First-principles data

La2CrNiO6 (R-3); DFT-r2SCAN; calculated band gap 0.0 eV
Ni2Si (Pmmn); DFT-HSE06; calculated band gap 0.0 eV; vs experiment: Ni2Si (Pnma): band gap = 0 eV (metallic, no gap)
Cu4ZnCdSn2S8 (C2); DFT-r2SCAN; calculated band gap 0.4 eV
Cs2AgVS4(010) surface (Fddd), 10.5 Å film; DFT-PBEsol; calculated band gap 0.7 eV
BeZnGe2N4 (Ama2); PBE0; calculated band gap 3.8 eV
Au5Ag4 (I4/mmm), (100) surface, 17.3 Å film; r2SCAN+D4; calculated band gap 0.0 eV
AgAu3Sn(110) surface (C2/c), 9.1 Å film; DFT-HSE06; calculated band gap 0.0 eV
CaPdSnGe (Cmc21); DFT (LDA); calculated band gap 0.0 eV
Rb2TeCl2Br4(101) surface (I4/m), 6.1 Å film; DFT-HSE06; calculated band gap 3.3 eV
LaNi4Ge2(101) surface (I4/mcm), 13.1 Å film; optPBE-vdW; calculated band gap 0.0 eV
Sc5Bi(010) surface (Cmmm), 13.9 Å film; DFT-PBEsol; calculated band gap 0.0 eV
La2InGa (Fm-3m), (110) surface, 13.5 Å film; HSE12; calculated band gap 0.0 eV
CrRu5 (P1); SOGGA; calculated band gap 0.0 eV
Ag4Cu, (001)-oriented slab, about 9 Å thick ({111} on the underlying cubic axes); DFT-r2SCAN; calculated band gap 0.0 eV
Fe4Sn3Ge (P4/mmm); DFT-PBEsol; calculated band gap 0.0 eV
RbCrVCl6(11-20) surface (P312), 6.2 Å film; DFT-HSE06; calculated band gap 2.3 eV
MnFe2Ni (I4/mmm); HISS; calculated band gap 0.0 eV
Ca9In4(101) surface (I4/m), 14.7 Å film; DFT-PBEsol; calculated band gap 0.0 eV
HfCo4As2(100) surface (P42/mnm), 7.0 Å film; DFT-r2SCAN; calculated band gap 0.0 eV
Sc4AsSe4 (I4/m), (110) surface, 12.0 Å film; DFT-HSE06; calculated band gap 0.0 eV
CuIrS2(100) surface (C2/m), 11.7 Å film; DFT-HSE06; calculated band gap 1.3 eV
Mg2Sc2MnS6, (110) film, about 10 Å thick (on the ordered crystal's own axes); HISS; calculated band gap 2.9 eV
TaMn, (110)-oriented slab, about 13 Å thick, with Fe for the outermost Mn; DFT-PBEsol; calculated band gap 0.0 eV
K4InBr5 (I4/m), (001) surface, 9.8 Å film; DFT-HSE06; calculated band gap 4.0 eV
BaCaMg4Bi4 (Cmmm); HSEsol (remark: doubtful: the gap is so narrow that the bands may be crossed or inverted); calculated band gap 0.1 eV
Hf3Zr2TiAg6 (Cmm2); DFT-r2SCAN; calculated band gap 0.0 eV
NaC(010) surface (Immm), 8.1 Å film; HSE12; calculated band gap 4.7 eV
VNbO4 (Cmm2); DFT-PBEsol; calculated band gap 0.0 eV
TlOCl (Pmmn), two-dimensional (2D) nanosheet, 1 layer; HSEsol; calculated band gap 2.2 eV
Ta4WMn5(101) surface (P4/mmm), 11.8 Å film; HSE12; calculated band gap 0.0 eV
La3P2S (P-3m1), (11-20) surface, 8.4 Å film; DFT-HSE06; calculated band gap 0.0 eV
zircon-type EuCrO4(110) surface, 10.3 Å film; HISS; calculated band gap 1.6 eV